Calculated properties

compound; space group; theory; remark; mixing energy relative to Zn3AsClI2 and Mg3AsClI2 in the Pm structure [meV/atom]
Mg2ZnAsClI2; #6; HSE06; doubtful: it includes the strain energy of another functional's geometry; -31.79